DFT results

Calculations on Nb2Se3 in P21/m with r2SCAN+SOC yield a N(E) within ~0.2 eV of EF of 0.453 states/eV per atom.
Calculations on Pt3Se4Te2 in Cm (under 1.5 GPa) with r2SCAN+D3(BJ) yield a N(E) within ~0.2 eV of EF of 0.292 states/eV per atom.
Calculations on SrClI in C2/m (on the lattice of CaClI) with PBEsol+D3(BJ) yield a harmonic average of the effective mass of holes over crystal directions of 0.776 m_e.
Calculations on Cd2LuO6Sb in C2/m (using the Ca2LuSbO6 cell parameters) with DFT-r2SCAN yield a nearest-neighbor distance averaged over all atoms of 2.065 Å and a ⟨dNN⟩ (Cd site, 5-fold coordination) of 2.362 Å.
With WC, we obtain for AsIn4N2P in Cm a N(E) within ~0.2 eV of EF of 0.154 states/eV per atom.
With r2SCAN+D3(BJ), we obtain for Cu4HfZrSe6 in Pm (-0.8% uniaxial strain along [010]) a calculated energy band gap of 0.45 eV.
Calculations on Co6MoNi3Ti2 in R3m with EAM (force field) yield a lowest Γ-point phonon frequency excluding acoustic modes (imaginary reported as negative) of 81.38 1/cm.
Calculations on RhSn2 in Fm-3m with DFT-r2SCAN yield an E_form of -0.40 eV per atom.
Calculations on SSc2Se2 in R3m with vdW-DF2 (remark: without LO-TO splitting) yield a top zone-centre optical mode of 303 1/cm.
Calculations on CaFO in C2/m with DFT-PBEsol yield an incompressibility of 94 GPa.
Calculations on AlV5Zn2 in I4/mmm with DFT-r2SCAN yield a theoretical density of 6.341 g/cc, a nearest-neighbor distance averaged over all atoms of 2.544 Å, a cell parameter a of 3.598 Å, a lattice parameter c of 16.69 Å and a ⟨dNN⟩ (V site, 12-fold coordination) of 2.684 Å.
With DFT (LDA), we obtain for PtCo5 in P-62m an E_form of -0.02 eV per atom.
With GW (G₀W₀@r2SCAN), we obtain for C5RuSe5 in C2/c a calculated lowest direct bandgap of 2.305 eV.
Calculations on CaFeOSe in P21 with WC yield a magnetization M of 0.00 μB/atom.
With DFT-r2SCAN, we obtain for AgAu3Pd4V4 in C2 ((001) plane strained biaxially by +1%, remaining dimensions unchanged) (remark: doubtful) a strain energy per atom of 2.910 meV/atom and an avg. in-plane stress (+ = tension) of 2.875 GPa.
Calculations on Sn7S2SeTe4 in R3m with DFT-r2SCAN (remark: doubtful: the result may have an error that comes from the set-up or the analysis) yield a first-shell ⟨d⟩ at the Sn site of 3.100 Å.